NaLaNi2O4 (Amm2, #38)
functional: PBE
net moment: 0.11 μB/atom